Crystal, Space group, Case, Theory, Result
delafossite cuprous aluminate, R-3m, temperature: 300, Boltzmann equation in r²SCAN, "average frequency-normalised phonon linewidth at room temperature (Boltzmann transport, r2SCAN) 1.91 %; fraction of the phonon thermal conductivity carried by interband tunneling at room temperature (r2SCAN BTE) 0.25 %"
MnScGaS4, Pnma, -, HSE06, computed band gap Eg 2.54 eV
TiSi2O6, C2, -, GW (G₀W₀@r²SCAN), computed band gap Eg 7.71 eV
intermetallic Li₄Zn₃Al, P-4m2, -, r²SCAN, mass per unit volume 3.60 g/cc; formation energy ΔEcp relative to the most competing phases -1 meV atom⁻¹; crystal binding energy relative to isolated atoms 2.01 eV/atom; density of states at the Fermi energy 0.26 per eV per atom
Cs₄Li₂WNiAs₄, I222, -, r²SCAN+rVV10, formation energy per atom -0.54 eV/atom
Cs2CdSiSe4, Fddd, -, r²SCAN+rVV10, net spin moment 0.00 μB per atom
intermetallic Mg₂HfIr₂Ag, P-3m1, -, r²SCAN, minimum over directions of the r2SCAN phonon-limited resistivity ρ at room temperature 17.59 μΩ-cm
intermetallic Ti₅Sn₃, P6₃/mcm, -, r²SCAN, mass per unit volume 6.51 g/cc; formation energy ΔEcp relative to the most competing phases -1 meV atom⁻¹; crystal binding energy relative to isolated atoms 4.54 eV/atom; density of states at the Fermi energy 0.67 per eV per atom
CsCuAuNbTe₄, Pna2₁, -, r²SCAN+rVV10, "computed smallest direct band-gap energy Eg,dir 1.17 eV"
Be2B2O5, Cc, -, r²SCAN, net spin moment 0.00 μB per atom
NiO2, Pnma, -, r²SCAN, compression modulus 170 GPa
ThMo2O8, P-3m1, (0001) surface, r²SCAN, E_surf 0.12 J/m²